| formula | case | method | remark | reaction energy per added molecule (from 4 to 4.7 per nm²) [eV] | reaction energy per added molecule (from 4.7 to 5.4 per nm²) [eV] |
|---|---|---|---|---|---|
| pristine Cu(111) | inhibitor layer of benzaldehyde (bound by benzaldehyde → C7H5O* + ½ H2), 1.48 nm² supercell | rev-vdW-DF2//r2SCAN+rVV10 | r2SCAN+rVV10 missed its lab check on layers' densities and losses; the full layer is unfavourable at 200 °C and 100 Pa; this layer may not form | 0.32 | 2.01 |